Calculated properties

zirconium mononitride (ZrN) (space group Fm-3m, #225), tensile axis [100], superimposed isotropic tension held at 2 GPa, remaining stresses relaxed, with the hydrostatically expanded crystal as the stress and strain reference
functional: DFT-PBEsol
remark: not checked against measurements; in r2SCAN an instability sets in before the peak
ideal tensile strength (first peak of the true stress): 30.0 GPa
engineering tensile strain at the peak stress: 12.5 %

first activated complex in the rupture of the Si-N bond of the SiCN model cluster SiF3-N(CH3)2 by the F⁻ anion in aqueous medium, 3 further explicit waters, etchant at 1 mol/L, associative path; at this point: Si-F forms
functional: ωB97M-V/SMD//B3LYP-D4
Si-N Wiberg bond order (bond to the leaving group): 0.84
intrinsic atomic orbital charge on the central Si: 2.03 e
intrinsic atomic orbital charge on the leaving N: -0.73 e
Si-F Wiberg bond order (forming bond): 0.08

F–Si(100)(2×1) with one Si–F bond per dimer atom, Sn atom (bonded to 4 N) of intact adsorbed Sn(NMe2)4, surface coverage 0.85 nm⁻²
functional: PBEsol ΔSCF on r²SCAN+rVV10 geometries
remark: its lab check passed, but had no case like this; its calibration, in a metal, may not carry over; at best metastable, as a reacted form is lower; less sure, as electrons probably drifted into a level that the hole pulls down
core-level Sn 3d5/2 binding energy (from the vacuum level of the adsorbate-free surface, calibrated to one measured line): 492.59 eV

reaction SiH3N(CH3)2* → SiH2N(CH3)2* + H* on Si-terminated TaSi2(10-12) precovered with 7.9 CH3O per nm², supercell area of 1.53 nm²
functional: optB88-vdW//rev-vdW-DF2
remark: the same calculation in rev-vdW-DF2 missed its lab check on clean surfaces' barriers; the layer has a lower arrangement that the search missed; the surface itself rearranges; counts from the reactant's rearranged layer; the top may be too high, as its layer is in a higher form than the reactant's; the search may have missed a lower arrangement of the layer; may include a further rebuilding of the surface
energy of the transition state relative to the gas-phase reactant: 0.97 eV

Cr at the Σ3 (111)[1-10] symmetric tilt grain boundary in bcc Mo, one solute atom per 0.69 nm²
functional: RPBE
remark: the same calculation in r2SCAN missed its lab check
segregation energy from a substitutional site in bulk Mo (negative if bound) (most stable site): -0.58 eV

amorphous HfAl2O5, one Kr atom, at one cell's bottleneck, in a ring of 4 Al, 1 Hf and 5 O atoms, centred 1 Å from the nearest atom of the undisturbed glass, closest contact Kr to O 2.55 Å
functional: PBE0-D3(BJ) on r²SCAN+rVV10 geometries
remark: not checked against measurements; a learned potential made the glass; bonds of the glass change; one of the path's saddles is unconfirmed, so the barrier may be too low; a lower path may be missing; counted from a lower form of the glass
barrier to diffusion (highest point of the easiest path through the glass, relative to the lowest site): 3.88 eV

gaseous CH2BrI, name: bromoiodomethane
functional: binary-encounter-Bethe (BEB) theory on G0W0 levels//ωB97X-D3(BJ)
remark: not checked against measurements
electron-impact ionization rate coefficient (Maxwellian electrons, kT = 2 eV): 5.4e-16 m³/s
electron-impact ionization rate coefficient (Maxwellian electrons, kT = 3 eV): 4e-15 m³/s
electron-impact ionization rate coefficient (Maxwellian electrons, kT = 5 eV): 2.3e-14 m³/s
electron-impact ionization rate coefficient (Maxwellian electrons, kT = 10 eV): 1.1e-13 m³/s

Si adatom on Ni/Si-terminated δ-Ni2Si(101), without reconstruction, thermodynamically most stable termination
functional: DFT-r2SCAN
remark: not checked against measurements
Vineyard attempt frequency (along [010]): 7.2 THz
magnitude of the saddle's imaginary frequency (along [010]): 3.3 THz

beta-Ga2O3 (space group C2/m), C on O's site next to S on O's site, charge +1, spin 1/2, on the O site with 3 Ga at a mean 1.91 Å and the O site with 3 Ga at a mean 1.91 Å, about C1 symmetry, nucleus: S with 1 C at 1.75 Å and 2 Ga at 2.23 to 2.35 Å, part of the defect, 1.75 Å from the atom with the most spin
functional: DFT-HSE06
remark: this charge is never the stable one
quadrupole coupling eQVzz/h of ³³S: -22.3 MHz
field-gradient asymmetry η: 0.32
net spin on the atom (in its Voronoi cell): 0.114 electrons
net s spin on the atom (in its PAW sphere): 0.001 electrons
net p spin on the atom (in its PAW sphere): 0.048 electrons
net d spin on the atom (in its PAW sphere): 0.016 electrons

hydroxylated monoclinic HfO2(-111), with 2.3 terminal OH, 2.3 bridging OH and 2.3 H2O per nm², one impact of a neutral 25 eV Ar atom, incident at 0° to the surface normal, trajectory 1.16 Å from H (height 0.2 Å above the top) and 1.18 Å from O (depth 0.3 Å below the top), 0 K slab
functional: r²SCAN molecular dynamics
remark: not checked against measurements; one trajectory, not a mean
exit angle of the reflected Ar (from the normal): 24 degrees
scattering angle of the reflected Ar (from its incident direction): 156 degrees

amorphous indium gallium oxide with an atomic In:Ga ratio of 1:5, O atom (bonded to 1 In and 2 Ga; 3.73 Å from the defect) at an O vacancy holding two H (charge +2; as one H on metal and a hydroxyl; the missing O was bonded to 3 Ga; nearest metals Ga at 1.8 Å, Ga at 2.1 Å, Ga at 2.1 Å, Ga at 3.1 Å and Ga at 3.6 Å)
functional: HSE06 on r²SCAN geometries
remark: such values missed their lab check; a learned potential made the glass
quadrupole coupling C_Q of ¹⁷O: 6.19 MHz

an interstitial N2 molecule in amorphous In-Ga-Zn oxide (In:Ga:Zn = 2:2:1), at a site beside a void where it rests at charge 0 as an N2 molecule, with N bonded to no metal, and N bonded to no metal, Fermi level at the conduction band minimum, against N2 gas
functional: DFT-r2SCAN
remark: a learned potential made the glass; not checked against measurements; without dispersion; one site in one model; includes a lasting rearrangement of the glass
formation energy (charge 0): 0.97 eV

α-Al2O3 (space group R-3c), Ca on Al's site next to Cl on O's site, charge +2, spin 1, about C1 symmetry, nucleus: Cl with 3 Al at 2.14 to 2.25 Å and 1 Ca at 2.50 Å, part of the defect, 6.03 Å from the atom with the most spin
functional: r²SCAN on HSE06 geometries
remark: the isotropic part lacks core polarization; in a test radical the isotropic part was over 25% off the all-electron value
isotropic ³⁵Cl hyperfine coupling a: 1.02 MHz
axial ³⁵Cl hyperfine coupling b (A∥ = a + 2b): 1.23 MHz

GaAlSb2 (space group P-4m2), interstitial Li, an ordered alloy
functional: r²SCAN+rVV10 with HSE06 band edges + a hydrogenic model with r²SCAN's band mass
remark: a lower state may be missing; spin-orbit coupling matters here, and is left out
transition level above valence band (+1/0): 1.08 eV
transition level below conduction band (+1/0): 0.01 eV

disilicon dinitride oxide (Si2N2O) (space group Cmc21, #36), complex formed by a nitrogen antisite on the oxygen site and an oxygen antisite on the nitrogen site, charge +1, spin 1/2, about C1 symmetry, nucleus: N with 3 Si at 1.72 Å, 2.68 Å from the atom with the most spin
functional: DD-PBE0 on HSE06 geometries
isotropic ¹⁴N hyperfine coupling a: 8.18 MHz
axial ¹⁴N hyperfine coupling b (A∥ = a + 2b): 2.98 MHz
quadrupole coupling eQVzz/h of ¹⁴N: -1.96 MHz
net spin on the atom (in its Voronoi cell): 0.051 electrons

Zn2SnO4 (P4122) with 6.25% Mo substitution for Zn (1.5×10²¹ cm⁻³), periodically repeated neutral dopants, site with 6 O neighbors, r2SCAN lattice constants of the pristine host, no SOC
functional: LAK on r²SCAN geometries
remark: not checked against measurements
calculated mean energy of the majority-spin impurity band in the gap (above the valence band edge): 1.77 eV
calculated bottom of the majority-spin impurity band in the gap (above the valence band edge): 1.58 eV
calculated top of the majority-spin impurity band in the gap (above the valence band edge): 1.91 eV
filling of the majority-spin impurity band in the gap: 100 %
share on Mo of the majority-spin impurity band in the gap: 78 %
share on Mo's neighbors of the majority-spin impurity band in the gap: 13 %

Pd2Al3 (space group P-3m1), free-standing 1.03 nm diameter [10-10] nanowire, 38 atoms per repeat, as Al22Pd16, 300 K, current along the wire, by projection on atomic spheres
functional: DFT-r2SCAN
share of the ballistic conductance (on the undercoordinated atoms): 78.0 %

wurtzite aluminum nitride, substitutional tin on the aluminum site, charge 0, spin 1/2, about Cs symmetry, nucleus: N with 4 Al at 1.89 to 1.90 Å, 3.49 Å from the atom with the most spin
functional: r²SCAN on HSE06 geometries
remark: this charge is never the stable one; in a test radical the isotropic part was over 25% off the all-electron value
isotropic ¹⁴N hyperfine coupling a: 7.75 MHz
axial ¹⁴N hyperfine coupling b (A∥ = a + 2b): 0.57 MHz

adsorbate-free Pt(111) surface, ordered monolayer of the phosphonic acid C6H7O3P (R-PO(OH)2 → RPO3* + H2, R = phenyl), packing density 3.75 molecules/nm², 1 per supercell
functional: r²SCAN+rVV10 on rev-vdW-DF2 geometries
remark: this kind of calculation missed its lab check; such changes were mostly too negative
change in work function on coating: -1.63 eV

low quartz (silicon dioxide), fluorine in an interstitial position, spin state with total moment 0 μB for defect charge +1 and 1 μB for defect charge 0, metastable form of the defect at charge +1
functional: HISS
remark: the same atoms are lower as another defect; one vibration describes it poorly; such barriers missed their lab check, and real ones can be far lower
classical capture barrier from the configuration-coordinate curves (hole capture at charge 0): 0.78 eV

aqueous-phase hydrolysis of the Ge-Se linkage by H3O⁺ in the GeH2(OH)-SeGeH3 cluster representing GeSe, 3 extra explicit H2O, [etchant] = 1 M, associative pathway
functional: ωB97M-V/SMD//B3LYP-D4
remark: this method missed its lab check; probably too high, as the hydronium must stay beside the bond
gas-phase electronic part of the Gibbs energy barrier at 25 °C: 34.0 kJ/mol
continuum solvation part of the Gibbs energy barrier at 25 °C: 2.5 kJ/mol
zero-point part of the Gibbs energy barrier at 25 °C: 3.6 kJ/mol
thermal enthalpy part of the Gibbs energy barrier at 25 °C: -3.5 kJ/mol
entropic (-TΔS) part of the Gibbs energy barrier at 25 °C: 63.1 kJ/mol

gaseous Si(CH3)2(N(CH3)2)(SCH3)
functional: ωB97X-D3(BJ)
dipole moment: 2.04 D

c-indium(III) oxide, complex formed by the oxygen self-interstitial and the oxygen self-interstitial, charge -2, C1 symmetry, local vibrational mode: the 2nd highest of 5
functional: DFT-r2SCAN
share of the mode's kinetic energy (on an O 2.55 Å from the defect's O): 0.34
share of the mode's kinetic energy (on an O 2.54 Å from the defect's O): 0.24
share of the mode's kinetic energy (on the defect's O nearest to In): 0.16
share of the mode's kinetic energy (on an O 2.64 Å from the defect's O): 0.02
share of the mode's kinetic energy (on an O 2.63 Å from the defect's O): 0.02

layered hexagonal (held flat) ZnO with Li on 4.17% of the cation sites and Y on 4.17% of the cation sites, stress-free, one quasi-random Zn44Li2Y2O48 cell
functional: DFT-r2SCAN
remark: not checked against measurements
lattice constant a: 3.436 Å
lattice constant c: 4.498 Å

gas-phase ligand exchange between SiH(CH3)3 and SiH4 to form SiH2(CH3)2 and SiH3CH3
functional: PW6B95-D3(BJ)//ωB97X-D3(BJ)
remark: not checked against measurements
reaction enthalpy at 298 K: 3.3 kJ/mol

the gas-phase protolysis Mo(CH2CHCH2)Cp(CO)2 + H2O2 → Mo(OOH)Cp(CO)2 + CH3CHCH2
functional: ωB97M-V//ωB97X-D3(BJ)
remark: this method missed its lab check on activation energies; part of the path wasn't followed, so the barrier may be higher
activation enthalpy at 298 K (from separated reactants, singlet path): 89.9 kJ/mol

bare Ag(111), ordered monolayer of the alkyne C14H26 (R-C≡CH → RCC* + ½ H2, R = dodecyl), 3.97 molecules per nm², 2 per cell
functional: r²SCAN+rVV10 on rev-vdW-DF2 geometries
remark: this kind of calculation missed its lab check; such changes were mostly too negative
change in work function on coating: -1.35 eV

fluorine at the coincidence interface joining Ru(0001) to β-Si3N4(0001), 1.58 nm² of interface per solute atom, surface cell ratio 25:3, relative rotation 30°, residual Si3N4 strain 2.6% / 2.6%
functional: DFT-r2SCAN
remark: this method missed its lab check; an idealized interface, with no sites tried inside the Si3N4; the fracture surfaces are metastable
Rice-Wang change in the work of separation per solute atom (negative if embrittling) (solute on the Ru fracture surface): -0.75 eV
change in the work of separation per area (solute on the Ru fracture surface): -0.08 J/m²

wurtzite-structure AlN with 8.33% of its cation sites occupied by Fe, fully relaxed, single Al44Fe4N48 SQS
functional: r²SCAN+rVV10
remark: this method missed its lab check
optical permittivity perpendicular to c: 4.56
optical permittivity along c: 4.79

Ti(NMe2)4 adsorbed on clean Pd(111), coverage 0.95 × 10¹⁴ cm⁻², molecular state
functional: r²SCAN+rVV10
shortest bond from adsorbate Ti to surface Pd: 2.76 Å
shortest bond from adsorbate N to surface Pd: 2.13 Å
largest change in Ti-N bond length on adsorption: 0.126 Å
largest change in C-N bond length on adsorption: 0.025 Å
largest change in C-H bond length on adsorption: -0.012 Å

N on O's site with added H near the interface of amorphous Al2O3 on amorphous InGaZn4O7, 2.2 Å into the amorphous InGaZn4O7 from interface 1
functional: DFT-r2SCAN
remark: one site in one model; includes a wider rearrangement of the stack; the passivant doesn't stay bonded at the defect; an unsure charge correction; its depth differs with its charge; not checked against measurements
binding energy (positive if bound) relative to a free H atom (Fermi level at the VBM of amorphous InGaZn4O7): 3.98 eV

the gas-phase insertion NiCl2 + SiF2 → Ni(SiClF2)Cl
functional: ωB97M-V//ωB97X-D3(BJ)
Eckart tunneling factor at the highest transition state (100 °C, triplet path): 1
Eckart tunneling factor at the highest transition state (200 °C, triplet path): 1
Eckart tunneling factor at the highest transition state (300 °C, triplet path): 1
Eckart tunneling factor at the highest transition state (400 °C, triplet path): 1